At the PBE0-D3(BJ) level, the gas-phase reaction GeH3(NH2) → GeH2(NH2) + H shows a Ge-H distance to the leaving ligand in the reactant of 1.538 Å, a total Wiberg-Mayer bond order to the leaving ligand of 0.91, a relaxed force constant of the bond that breaks of 255 N/m, a Bader charge on the leaving ligand in the reactant of -0.37 e and an electronic dissociation energy to unrelaxed fragments of 343 kJ/mol.